First-principles data

ZnCdF4 (Cmmm, orthorhombic), -3% uniaxial strain along [100], other dimensions held / PET-OMAD-S+D3(BJ) (machine-learned potential) / E(ε) − E(0): 7.200 meV per atom / uniaxial stress (tension positive): -6.016 GPa
SrGe6N8 (Imm2) / MACE-MPA-0 (machine-learned potential) / bulk elastic modulus: 82 GPa
CaLa4ZnSe8 (I-4) / DFT (PBE) / effective mass of electrons: 0.27 m_e
InCuPCl (I2_12_12_1, orthorhombic) / DFT (PBEsol) / a-axis lattice constant: 5.680 Å / b lattice parameter: 5.943 Å / lattice parameter c: 10.73 Å / density: 4.488 g/cm3 / average nearest-neighbor distance ⟨d_NN⟩: 2.338 Å / d_min(P–first shell): 2.203 Å
Al2Nb3Hf3C4 (P3m1, trigonal), at 8 GPa / DFT (r2SCAN) / N(E) within ~0.4 eV of E_F: 0.294 states/eV per atom
V2FeMgO6 (P1, triclinic) / PBE+U / a-axis lattice constant: 5.068 Å / b lattice parameter: 5.103 Å / lattice parameter c: 5.487 Å
Al2YLaO6 (I-42m, tetragonal), at 1.5 GPa / DFT (r2SCAN) / atomic volume: 10 A^3/atom
PtLu2Li (Fm-3m, cubic), on the lattice of LiSc2Pt / DFT (r2SCAN) / calculated bandgap energy: 0.0 eV
InTe (Fm-3m, cubic), at 1 GPa / PBEsol+D3 (remark: without LO-TO splitting) / highest optical phonon frequency at Γ: 98 cm-1
Ni3CuIn2 (P-6m2), at 12 GPa / DFT (PBEsol) / a-axis lattice constant: 4.178 Å / lattice parameter c: 5.088 Å / density: 10.13 g/cm3 / average nearest-neighbor distance ⟨d_NN⟩: 2.452 Å / d_min(In–first shell): 2.412 Å / maximum distance from In to its first-shell neighbors: 2.730 Å
Ga2InScO6 (Cm, monoclinic), +3% biaxial strain in the (001) plane / DFT (PBEsol) / E(ε) − E(0): 15.82 meV per atom / direction-averaged in-plane stress σ_ip (positive for tension): 7.345 GPa
BN, two-dimensional (2D) nanosheet, +2.4% uniaxial strain along a shortest lattice vector, other dimensions held / DFT-LDA / calculated bandgap energy: 4.5 eV